Crystal  Symmetry  Method  Remark  Enthalpy of formation [eV per atom]  experimental value
In<sub>3</sub>O<sub>6</sub>Y  #146  SevenNet-0 (machine-learned potential)  -  -2.08  -
LiAgGeS3  P21  r2SCAN  -  -0.68  -
BiGeS<sub>4</sub>Sb  #119  optB88-vdW  -  -0.35  -
NbReS<sub>8</sub>TiW  #25  PET-OMat-S (machine-learned potential)  doubtful: it includes the strain energy of another functional's geometry  -0.81  -
GaIn2N3  P3m1  r2SCAN  -  -0.21  -
AlCTi<sub>2</sub> MAX phase  -  PET-OMat-S (machine-learned potential)  -  -0.74  -
GaAlTe3  C2/m  r2SCAN  -  -0.36  -
WPtS2Se2  P3m1  rev-vdW-DF2  -  -0.38  -
O<sub>6</sub>SbTaZn  #216  PBEsol  -  -1.65  -
Ba<sub>3</sub>O<sub>9</sub>Sn<sub>2</sub>Zr  #123  PBE  -  -2.47  -
N<sub>2</sub>TaZr  #174  LAK  doubtful: it includes the strain energy of another functional's geometry  -1.40  -
Bi<sub>2</sub>IrMnO<sub>6</sub>  #99  PBE  -  -0.99  -
AuInMnNi  #216  PBEsol  -  -0.01  -
InGaPSb  Pmm2  RPBE  doubtful: it includes the strain energy of another functional's geometry  -0.16  -
WTi3Si2Ge2  Pm  LDA  doubtful: it includes the strain energy of another functional's geometry  -0.41  -
Sc2O3  R3m  r2SCAN  -  -3.72  Sc2O3 (Ia-3): formation enthalpy -1908 kJ/mol